First-principles data

crystal; symmetry; method; states at the Fermi level per eV per atom of its element (La 5d); states at the Fermi level per eV per atom of its element (La 4f); states at the Fermi level per eV per atom of its element (Rh 4d); states at the Fermi level per eV per atom of its element (Cu 3d)
La3Rh7Cu2; #166; r²SCAN; 0.25; 0.041; 0.82; 0.26